DFT results

rhombohedral Ce₃Rb₃Se₈Zr (R-3m) by r2SCAN+rVV10 => mean Bader charge on rubidium atoms 0.80 e, mean Bader charge on cerium atoms 1.81 e, mean Bader charge on zirconium atoms 2.09 e, mean Bader charge on selenium atoms -1.24 e
orthorhombic Co₅Pt (Cmmm) by DFT (r2SCAN) => mean Bader charge on cobalt atoms 0.19 e, mean Bader charge on platinum atoms -0.94 e
orthorhombic AlSi₃Sr₂ (Imm2) by DFT (r2SCAN) => lightness in the CIE L*a*b* color space 69, a* 1, CIELAB yellow-blue coordinate b* 4, C* 4
DyCrTeO6 (P-31c) by r2SCAN+U => electron effective mass in the ab plane 0.86 mₑ, electron effective mass along c 1.1 mₑ
triclinic Mo₄Na₆O₁₈U (P-1) by DFT (r2SCAN) => Mo–O nearest-neighbor distance 1.73 Å, U–O nearest-neighbor distance 1.81 Å, Na–O nearest-neighbor distance 2.26 Å
SrEuI2F2 (P4mm) by hybrid DFT (HSE06) => calculated E_g 3.6 eV
triclinic FO₄SV (P-1) by hybrid DFT (HSE06) => calculated smallest direct band-gap energy E_g,dir 3.06 eV
Sr2Au6Si3 (P-62m) by DFT (r2SCAN) => energy width ΔE of the hyperbolic window 0.00 eV, ⟨ε_2^inter⟩ (800–2500 nm) 32
triclinic B₂O₆SrV (P-1) by r2SCAN+U => ΔE_f -2.8 eV per atom
orthorhombic Rh₂RuV₃ (Cmmm), 99Ru Mössbauer spectrum by DFT (r2SCAN) => Ru isomer shift δ (vs. Ru metal) 0.14 mm/s, signed quadrupole coupling constant (QCC) of Ru 0.40 mm/s, principal EFG component V_zz at the Ru site 5.20 ×10²¹ V/m², asymmetry parameter of the electric field gradient at Ru 0.07
Zr9Mo4Ru (P63/mmc) by DFT (r2SCAN) => mean Bader basin volume V_Bader of Zr 18.6 Å³, mean Bader basin volume V_Bader of Mo 22.9 Å³, mean Bader basin volume V_Bader of Ru 26.8 Å³
hexagonal FeHf₃Sn₂Zr₃ (P-62m) by DFT (r2SCAN) => magnitude of C_Q(Zr) 26.4 MHz, highest pure quadrupole resonance frequency of zirconium 7.43 MHz, principal EFG component V_zz at the Fe site 6.28 ×10²¹ V/m², asymmetry parameter of the electric field gradient at Fe 0.38, principal EFG component V_zz at the Sn site 13.2 ×10²¹ V/m², asymmetry parameter of the electric field gradient at Sn 0.06
monoclinic Co₃IrLa₈ (Cm), 193Ir Mössbauer spectrum by DFT (r2SCAN) => Ir isomer shift δ (vs. Ir metal) 3.72 mm/s
cubic GeV₇ (Pm-3) by DFT (r2SCAN) => mean Bader basin volume V_Bader of V 12.6 Å³, mean Bader basin volume V_Bader of Ge 18.5 Å³
La3AuAl3Ge2 (P-62m) by DFT (r2SCAN) => imaginary part of the dielectric constant due to interband transitions at 0.5 eV 32, imaginary part of the dielectric constant due to interband transitions at 0.75 eV 28, imaginary part of the dielectric constant due to interband transitions at 1 eV 33, imaginary part of the dielectric constant due to interband transitions at 1.25 eV 32, imaginary part of the dielectric constant due to interband transitions at 1.5 eV 32, imaginary part of the dielectric constant due to interband transitions at 2 eV 24
monoclinic MnO₇Si₂Yb (C2) by r2SCAN+U => D(E_F) 0.13 per eV per atom